With r2SCAN meta-GGA, we obtain for Hf2MnSi2 (P4/mbm) a net magnetic moment of 0.5 μB/atom.
Calculations on Zr6NiBi2 (P-62m) with r2SCAN meta-GGA yield a volume of 22 Å³/atom.
With r2SCAN meta-GGA, we obtain for Co7Si (Fm-3m) a volume of 11 Å³/atom.
With r2SCAN meta-GGA, we obtain for V5Pt(20-1) surface (C2/m) a surface energy of 2.9 J/m2.
Calculations on CaSnTe2 (R-3m) with r2SCAN+rVV10 yield a density of 5.31 g/cm³, an energy above competing phases of 52 meV/atom and a cohesive energy of 3.72 eV/atom.
Calculations on GdFe4B (P6/mmm) with r2SCAN meta-GGA yield a shear modulus of 85 GPa and a Young's modulus of 213 GPa.
With r2SCAN meta-GGA, we obtain for HfSnO4(100) surface (Cmmm) an ionization energy of 7.7 eV.
Calculations on Ag2MnSiSe4 (Pc) with r2SCAN meta-GGA yield a density of 5.13 g/cm³, an energy above competing phases of 4 meV/atom and a cohesive energy of 3.46 eV/atom.
With r2SCAN meta-GGA, we obtain for V2RuB2 (P4/mbm) a shear modulus of 186 GPa and a Young's modulus of 460 GPa.
With r2SCAN meta-GGA, we obtain for CuRuO4 (Cmmm) a shear modulus of 88 GPa and a Young's modulus of 231 GPa.
With r2SCAN meta-GGA, we obtain for ScMg2Zn (F-43m) a formation energy of -0.1 eV/atom.
With r2SCAN meta-GGA, we obtain for Zr3N (P6_322) a net magnetic moment of 0.0 μB/atom.
With r2SCAN meta-GGA, we obtain for aeschynite-type YCrWO6 a volume of 11 Å³/atom.
Calculations on V3MoO6 (R-3) with r2SCAN+U yield a density of 5.39 g/cm³ and an energy above competing phases of 8 meV/atom.
Calculations on BiMnVO5 (P2_1/c) with r2SCAN+U yield a bulk modulus of 70 GPa.
With HSE06 hybrid DFT, we obtain for NbV3O8 (Cmmm) a calculated band gap of 1.6 eV.